First-principles data

hybrid DFT (HSE06) predicts that neutral antisite silver on the gold sublattice (Ag_Au) (next to 2 Ag, 7 Au and 2 Ge) in Ag2Au6Ge (Cmmm) (27-atom supercell) (remark: doubtful: the cells may differ in a second way, such as a distortion that only some of them made, so their differences needn't come from the stated change) has a density of electronic states g(E) within roughly 0.4 eV on either side of the Fermi level of 0.260 states/eV per atom. hybrid DFT (HSE06) predicts that an InNb2Ti2(010) slab (C2/m) (11.1 Å thick) has a calculated bandgap of 0.00 eV. DFT (LDA) predicts that a neutral platinum vacancy (V_Pt) (site 1 of 3) in Pt3SSe7Ti (Cm) (24-atom supercell, referenced to the pure elements) (remark: doubtful: it includes the strain energy of another functional's geometry) has a formation enthalpy of 2.94 eV. DFT (r2SCAN) gives I6InRbTlY (R3) a V/N of 48.5 A^3/atom. WC gives La2PtAs (Cmcm) (remark: doubtful: it includes the strain energy of another functional's geometry) an E_form of -1.27 eV/atom. DFT (LDA) predicts that aluminum-site tin (Sn_Al) in AlGaS4Sr (P4/nbm) (1 out of 4) (remark: doubtful: it includes the strain energy of another functional's geometry) has a substitution energy of 3.46 eV. SevenNet-0 (machine-learned potential) predicts that CaI4Li2 (C2/m) has a K0 of 11 GPa. DFT (LDA) gives an ordered Mg0.4Cd0.6Se0.4Te0.6(010) slab (Imm2) (6.7 Å thick) an electron affinity χ of 4.05 eV.